Computed values

compound  symmetry  system  method  result  measured
InAlN<sub>2</sub>  No. 8  -3% [100] uniaxial strain  RPBE  average electron effective mass 0.15 mₑ  -
cubic perovskite LAO  -  +1% [001] uniaxial strain  PBE  calculated band-gap energy 3.33 eV  unstrained LaAlO3 (amorphous): band gap 5.6 eV